Computed values

When a surface W atom (bonded to 10 W, and to Cl of the adsorbate; level with the adsorbate-free surface's top heavy atom; one of 6 alike) beside the adsorbed product of the step TiCl3* → TiCl2* + Cl* (earlier: TiCl4 dissociates at its bond to Cl) on W(110) (clean surface) (coverage 0.88 per nm²) is calculated with PBEsol ΔSCF on r²SCAN+rVV10 geometries (remark: its lab check passed, but had no case like this; the product may have lower forms), the W 4f7/2 core-level binding energy (CLBE, Fermi-level reference, aligned to one measured peak) is 31.23 eV and the W 4f7/2 chemical shift referenced to the substrate's own W 4f7/2 line is -0.16 eV.
When a neutral Sb atom on Si's site in clean Si(001)-2×1, with its top layer of P (2.36 nm² cell) is calculated with RPBE//r²SCAN+rVV10 (remark: r2SCAN+rVV10 missed its lab check; a carrier lies partly on the slab's underside; a state is metallic, and so sensitive to the k-mesh), the E_seg from layer 9 to layer 2, negative if favourable is -0.55 eV, the third-layer between-row segregation energy relative to the ninth layer, negative if favourable is -0.24 eV, the energy to move the atom from the ninth to the fourth atomic layer in the trough between dimer rows, negative if favourable is -0.12 eV, the E(layer 4, under a dimer row) − E(layer 9), negative if favorable is 0.22 eV and the segregation energy, ninth to sixth atomic layer, negative values favorable is 0.05 eV.
We ran RPBE on r²SCAN geometries on tin diffusing by the vacancy mechanism in NbAl₃ (niobium trialuminide) (I4/mmm, No. 139) (on Al's site, paired with a vacancy of Al) (remark: not checked against measurements) and found that its solute–vacancy binding energy (positive = attractive) is 0.41 eV.
When Ru on Hf's site in HfC (Fm-3m) (rich limits set by the pure elements or spontaneous vacancies, ignoring other compounds) is calculated with r2SCAN (remark: not checked against measurements), the solution energy of Ru under Hf-rich conditions, relative to bulk Ru is 3.52 eV and the solution energy of Ru under C-rich conditions, relative to bulk Ru is 2.07 eV.
When the reaction Cu(hfac)(cod)* → Cu(CF3C(O)CC(CF3)O)(cod)* + H* on Al-terminated θ-CuAl2(001) precovered with 3.8 CH3 per nm² (1.83 nm² cell, cod: 1,5-cyclooctadiene, hfac: hexafluoroacetylacetonate) is calculated with harmonic transition-state theory on RPBE//rev-vdW-DF2 (remark: the surface itself rearranges; a bond is so stretched that an adsorbate may be little more than its pieces; an adsorbed state may be short-lived; it may split as it lands; the search may have missed a lower arrangement of the layer; may be too fast, as any rise to the separated fragments isn't counted), the log10 k_fwd (s⁻¹) at 200 °C is -8.8, the log10 k_fwd (s⁻¹) at 300 °C is -4.8 and the log10 k_fwd (s⁻¹) at 400 °C is -2.0.
When the reaction GaMe3 → GaMe2* + Me* (dissociative adsorption) on unpassivated Ta(110) surface (1.23 nm² cell) is calculated with transition-state theory on r²SCAN+rVV10 (remark: this method missed its lab check on barriers), the log10 of the rate coefficient in s⁻¹ for crossing the barrier out of the adsorbed state at 100 °C is 11.6, the log10 of the rate coefficient in s⁻¹ for crossing the barrier out of the adsorbed state at 200 °C is 11.9, the log10 of the rate coefficient in s⁻¹ for crossing the barrier out of the adsorbed state at 300 °C is 12.0 and the log10 of the rate coefficient in s⁻¹ for crossing the barrier out of the adsorbed state at 400 °C is 12.1.
When an O atom (bonded to 2 In and 1 Ga at 1.85 to 2.10 Å) in a-InGaZnO (In:Ga:Zn = 3:2:1) (defect-free, quenched sample 5) is calculated with LAK on r²SCAN geometries (remark: such values missed their lab check; a learned potential made the glass), the ¹⁷O quadrupolar coupling constant C_Q is 5.17 MHz.
We ran RPBE//rev-vdW-DF2 on Si₂Cl₆ adsorbed on Si-terminated Mo₃Si(110) precovered with 5.2 I per nm² (1.35 nm² cell) (remark: the same calculation in rev-vdW-DF2 missed its lab check on clean surfaces; it binds differently on the clean surface) and found that its adsorption energy relative to that on the clean surface (positive = destabilized) is -0.55 eV.
We ran PBEsol on an unsupported nanowire of diameter 1 nm with its axis along [100], made of Co (cobalt) (Fm3̄m, No. 225) (26 atoms per repeat) (remark: a lower magnetic state may have been missed) and found that its maximum magnetic moment per atomic site is 1.89 μB, its algebraically smallest magnetic moment on any atom (largest moment defined as positive) is 1.60 μB and its net magnetic moment per 26-atom cell (sum of atomic moments) is 45.00 μB.
We ran LDA on a bilayer of H-WSTe (Te-W-S from the bottom) on H-WSTe (S-W-Te from the bottom) in AbA BaB stacking (sites lettered from the bottom, anions in capitals) (remark: not checked against measurements) and found that its vertical separation between the closest atomic planes of neighboring layers is 3.369 Å, its ω_shear (rigid layers) is 21.3 cm^-1 and its layer-breathing mode (LBM) frequency for rigid layers is 27.2 cm^-1.
When an Al vacancy near the interface of Al2O3 on Al0.25Ga0.75N(0001) (6.0 Å into the Al0.25Ga0.75N from interface 1, the Ga face, (0001), of Al0.25Ga0.75N against Al2O3, at a site bonded to 4 N) is calculated with TASK (remark: one site in one model; the defect moves or rebonds away from this site; the same calculation in HSE06 missed its lab check), the effective U for charge state +3 is 1.02 eV.
When GaN(0001), with OH on three in four of the top Ga atoms and H2O on the rest, after adsorbing 1.9 HF per nm² (1.05 nm² cell) is calculated with rev-vdW-DF2//r²SCAN+rVV10 (remark: a rebuilt layer, which a real surface needn't reach; the polar slab has an unscreened field; the starting surface has a lower form), the vacuum-level shift ΔE_vac from the unmodified surface, with the slab-interior potential as reference is 0.17 eV.
We ran r2SCAN on the SnS-type SiTe monolayer (relaxed from a polar start) (remark: not checked against measurements; another form is lower than the polar one) and found that its calculated energy gap is 0.48 eV.
When initially bare rutile TiO2(110), after replacing 5.2 O per nm² by 2 Br each (1.15 nm² cell) is calculated with r²SCAN+rVV10 (remark: a rebuilt layer, which a real surface needn't reach; sensitive to the slab's thickness), the vacuum-level shift ΔE_vac from the unmodified surface, with the slab-interior potential as reference is 0.93 eV.
We ran ωB97M-V/SMD//B3LYP-D4 on the aqueous cleavage of the Si-Si bond of Si(SiH3)2(OH)-SiH3 (a cluster model of silicon) by NH3 (3 further explicit waters, etchant at 1 mol/L, associative path) (remark: this method missed its lab check; rough, as its top isn't a saddle) and found that its gas-phase ΔEel part of the activation Gibbs energy at 25 °C is 100.5 kJ mol⁻¹, its implicit solvation term in ΔG‡ (25 °C) is -50.8 kJ mol⁻¹, its ZPE correction to the activation free energy at 25 °C is 9.4 kJ mol⁻¹, its thermal enthalpy correction to ΔG‡ (excluding ZPE) at 25 °C is -4.0 kJ mol⁻¹ and its ΔG‡ − ΔH‡ at 25 °C (entropic term, −TΔS‡) is 62.1 kJ mol⁻¹.
We ran transition-state theory with Eckart tunneling on PBE0-D3(BJ)//ωB97X-D3(BJ) on TiBr₄ + In(CH₃)₃ → Ti(CH₃)Br₃ + In(CH₃)₂Br (gas-phase ligand exchange) (remark: not checked against measurements; part of the path wasn't followed, so the barrier may be higher) and found that its log10 k at 100 °C (high-pressure limit, k in cm³ molecule⁻¹ s⁻¹) is -16.5, its log10 k at 200 °C (high-pressure limit, k in cm³ molecule⁻¹ s⁻¹) is -16.3, its log10 k at 300 °C (high-pressure limit, k in cm³ molecule⁻¹ s⁻¹) is -16.1 and its log10 k at 400 °C (high-pressure limit, k in cm³ molecule⁻¹ s⁻¹) is -15.9.